DFT results

Y6GaSi2 (Immm) / DFT-r2SCAN / real part of the dielectric function at 633 nm 1.5 / imaginary part of the dielectric function at 633 nm 19
LaYPt4 (F-43m) / DFT-r2SCAN / real part of the dielectric function at 633 nm 2.1 / imaginary part of the dielectric function at 633 nm 32